Formula & Space group & System & Functional & Result \\
\hline
RhPt2Al3 & - & (110) film, about 8 Å thick, with Ti for the outermost Al & HSE06 hybrid DFT & work function φ 4.5 eV \\
KIrS2 & R-3m & neutral Ir vacancy, 28-atom cell & r2SCAN meta-GGA & cell spin magnetic moment 1 μ_B; highest spin magnetic moment among all atomic sites 0.067 μ_B \\